Simulation summary

Crystal, Symmetry, System, Theory, Remark, Result
ZrTi3Si4, Pm, -, DFT (PBEsol), -, D(E) averaged from about 0.4 eV below to about 0.4 eV above EF 0.389 states/eV per atom
cubic Rh2CuO4, No. 227, "+1% biaxial strain in the (001) plane, other dimensions held", DFT (PBEsol), doubtful, D(E) averaged from about 0.4 eV below to about 0.4 eV above EF 0.654 states/eV per atom; spin polarization near the Fermi level -26.57 %; E_strained − E_unstrained 2.056 meV per atom
orthorhombic Sn2NiAg5, No. 59, +0.8% biaxial strain in the (100) plane, DFT (PBEsol), -, D(E) averaged from about 0.4 eV below to about 0.4 eV above EF 0.390 states/eV per atom; E_strained − E_unstrained 0.796 meV per atom; mean in-plane normal stress in the tension-positive convention 1.032 GPa
orthorhombic NbW2TiO8, No. 47, +3% uniaxial strain along [010], DFT (PBEsol), -, D(E) averaged from about 0.4 eV below to about 0.4 eV above EF 0.465 states/eV per atom; E_strained − E_unstrained 14.73 meV per atom; axial stress under uniaxial loading (tensile positive) 14.61 GPa